band alignment in G0W0 (on r2SCAN's bands) run on ordered CdTe0.25S0.75 in P-43m, no. 215, (110) facet finished: E_vac − E_VBM (G0W0, lowest-energy surface) = 6.84 eV, electron affinity from one-shot GW = 4.96 eV
band alignment in G0W0 (on r2SCAN's bands) run on KBaPS4 in Pnma, no. 62, (101) facet (remark: about 0.7 eV more on a face of like energy) finished: E_vac − E_VBM (G0W0, lowest-energy surface) = 6.21 eV, electron affinity from one-shot GW = 1.91 eV
band alignment in G0W0 (on r2SCAN's bands) run on Rb2Sn2O3 in R-3m, (0001) surface finished: E_vac − E_VBM (G0W0, lowest-energy surface) = 3.47 eV, electron affinity from one-shot GW = 0.95 eV
band alignment in G0W0 (on r2SCAN's bands) run on Ba4SnS5 in R-3m, no. 166, (0001) facet (remark: the crystal distorts in a learned potential) finished: E_vac − E_VBM (G0W0, lowest-energy surface) = 5.91 eV, G0W0 electron affinity of the most stable surface = 3.52 eV